Simulation summary

[r2SCAN+rVV10] pristine monoclinic ZrO₂(1̄11), surface Zr atom (bonded to 6 O, and to N of the adsorbate; 0.8 Å below the adsorbate-free surface's top heavy atom) beside reacted Ta(NtBu)(NEt2)3 (split into C12H29N3Ta (on O and Zr) and C4H10N (on Zr)), coverage 0.56 per nm² (remark: other products may be lower): shortest Zr–O bond length = 2.09 Å, longest Zr–O bond length = 2.31 Å, bond length between surface Zr and adsorbate N = 2.54 Å